[MACE-MPA-0 (machine-learned potential)] Ti6BSb2 (P-62m): bulk elastic modulus = 144 GPa
[PET-OMAD-S (machine-learned potential)] Ga6Sb3Se2S (#12): bulk elastic modulus = 63 GPa
[DFT (PBEsol)] IrAsS (#29): bulk elastic modulus = 191 GPa
[MACE-MPA-0 (machine-learned potential)] NiPdAgIn (Pmmm): bulk elastic modulus = 114 GPa
[PET-OMat-S+D3(BJ) (machine-learned potential)] Cu2ZnI4 (#111): bulk elastic modulus = 30 GPa
[DFT (PBEsol)] Hf2Zr2CN3 (Pmmm): bulk elastic modulus = 268 GPa
[HSE12s] BaAl2S2Se2 (Cccm): bulk elastic modulus = 32 GPa
[HSE06 hybrid DFT] BaIn2O4 (#141): bulk elastic modulus = 123 GPa
[PET-OMat-S (machine-learned potential)] ReFePt (P3m1) (remark: not the ground state): bulk elastic modulus = 137 GPa
[PET-OMat-S (machine-learned potential)] Mo5Al (#65): bulk elastic modulus = 219 GPa
[HSE06 hybrid DFT] NiPtAl2 (#225): bulk elastic modulus = 187 GPa
[PET-OMAD-S (machine-learned potential)] CdHg2ZnS4 (P3m1): bulk elastic modulus = 61 GPa
[DFT (PBEsol)] LaPdSiN (#129): bulk elastic modulus = 145 GPa
[DFT (PBEsol)] CuAlSn (#216): bulk elastic modulus = 86 GPa
[PET-OMAD-S (machine-learned potential)] GaAl2P3 (Immm): bulk elastic modulus = 104 GPa
[SOGGA] LiHfPdGa (#216): bulk elastic modulus = 135 GPa